First-principles data

hydroxyl-covered monoclinic ZrO2(-111) with a bridging OH density of 4.5 × 10¹⁴ cm⁻², F atom (bonded to Zr of the surface) of intact adsorbed ClF3, coverage 0.75 × 10¹⁴ cm⁻² by r²SCAN on r²SCAN+rVV10 geometries (remark: at best metastable, as a reacted form is lower) → atoms-in-molecules (AIM) charge on F in the ground state -0.62 e, Q_Bader of F (final state, incl. core-hole charge) 0.01 e, number of electrons gained by the adsorbate on core-hole formation from Bader analysis, which overestimates the charge transfer 0.26